DFT results

formula  space group  case  theory  remark  result
In$_6$Rh$_4$Sc$_3$Hf$_3$  Amm2, no. 38  -  OFR2  doubtful: it includes the strain energy of another functional's geometry  alloy formation enthalpy from the P$\bar{6}$2m parent compounds Hf$_3$Rh$_2$In$_3$ and Sc$_3$Rh$_2$In$_3$ -2.691 meV per atom
Al$_5$InP$_6$  C222, no. 21  neutral native In interstitial, supercell of 24 atoms  r2SCAN  -  calculated largest energy gap near the Fermi level 0.582 eV; calculated electronic gap between occupied and empty levels 0.000 eV
Co$_2$MgB$_2$  I4/mmm, no. 139  (100) surface plane, 3.4 Å thick film  r2SCAN  -  electronic density of states near the Fermi level (within about 0.2 eV) 0.650 states/eV per atom
CrIn$_2$TeO$_8$  Cmmm, no. 65  (010) surface plane, 10.3 Å thick film  HSE06  -  maximum spin magnetic moment on a single atom 1.900 Bohr magnetons
Cu$_3$Hg$_2$Ag$_2$Pt  Pmmm, no. 47  -  r2SCAN-L  doubtful: it includes the strain energy of another functional's geometry  alloy formation enthalpy from the Pmmm parent compounds PtHg$_4$Cu$_3$ and PtAg$_4$Cu$_3$ -23.28 meV per atom
Rh14CuAl  P4/mmm  neutral Rh vacancy (site 5 of 5), 32-atom cell  r2SCAN  -  average nearest-neighbor outward relaxation at the defect site -0.031 Å; maximum atomic displacement in the host lattice 0.070 Å
Sn$_5$Ge$_5$Si$_6$  P3m1, no. 156  -  PBE0  doubtful  calculated largest energy gap near the Fermi level 0.698 eV; calculated electronic gap between occupied and empty levels 0.698 eV
ZrScSi  P$\bar{6}$2m, no. 189  neutral antisite Zr on the Si sublattice (next to 6 Sc and 3 Zr), supercell of 27 atoms  r2SCAN+SOC  -  electronic density of states near the Fermi level (within about 0.4 eV) 0.881 states/eV per atom
In$_3$Zn$_8$Ca$_3$  C2/m, no. 12  -  vdW-DF2  -  electronic density of states near the Fermi level (within about 0.4 eV) 0.408 states/eV per atom
GaIn$_6$Ca  P4/mmm, no. 123  neutral interstitial B, supercell of 32 atoms  r2SCAN  -  maximum atomic displacement in the host lattice 0.204 Å
Li2H6PtO6  P-3  sheet, 1 layer  TASK  -  E$_{vac}$ − E$_{VBM}$ 4.76 eV
rhombohedral GaLaO$_3$  -  substitutional vanadium impurity at the Ga site, 1/8 substitution  r2SCAN+D3(BJ)-ATM  -  total magnetization of the cell 2 Bohr magnetons; maximum spin magnetic moment on a single atom 1.592 Bohr magnetons
LaCO  C2/m  (010) surface, 7.9 Å film  LDA  -  E$_{vac}$ − E$_{VBM}$ 4.82 eV
Ga$_4$PdRh$_2$Y  R$\bar{3}$m, no. 166  (11$\bar{2}$0) surface plane, 10.5 Å thick film  r2SCAN  -  average nearest-neighbor distance 2.558 Å; z$_{max}$ − z$_{min}$ of the slab's atomic positions 8.826 Å; minimum interatomic distance 2.444 Å
Mg14AgIn  P4/mmm  neutral Mg vacancy (site 2 of 5), 32-atom cell  HSEsol  -  electronic density of states near the Fermi level (within about 0.4 eV) 0.392 states/eV per atom
Au  Fm-3m  (0001) surface, 9.8 Å film  PBEsol  -  electronic density of states near the Fermi level (within about 0.2 eV) 0.306 states/eV per atom
HgSnS  P21/m  -  r2SCAN  doubtful: it includes the strain energy of another functional's geometry  formation energy from the elements -0.24 eV atom⁻¹
WVNb  Imma, no. 74  neutral vanadium vacancy, supercell of 36 atoms  r2SCAN  -  average nearest-neighbor outward relaxation at the defect site -0.106 Å; maximum atomic displacement in the host lattice 0.118 Å
In$_9$Zr$_2$  P$\bar{3}$, no. 147  neutral In vacancy (10-fold site), supercell of 33 atoms  r2SCAN  -  average nearest-neighbor outward relaxation at the defect site -0.091 Å; maximum atomic displacement in the host lattice 0.224 Å
MoW$_6$  C2/m, no. 12  -  EAM (force field)  -  B$_0$ 303 GPa
Co8Ga  I4/mmm  (001) surface, 7.0 Å film  SOGGA  -  WF 4.65 eV
CsCl-type AlNi  -  -  HSE06  -  electronic density of states near the Fermi level (within about 0.4 eV) 0.288 states/eV per atom
WIn$_3$O$_3$F$_3$  R3, no. 146  -  r2SCAN  -  onset energy of strong light absorption (abs. coeff. 10/μm) 2.378 eV; R(589 nm) 25.66 %; RI at 589 nm 3.054; extinction coefficient k at 589 nm 0.009; RI at 193 nm 1.852; extinction coefficient k at 193 nm 0.943
CrV$_2$S$_6$  C2/m, no. 12  atomically thin sheet, 1 monolayer  r2SCAN+D3(BJ)  -  cleaving energy 0.41 J/m^2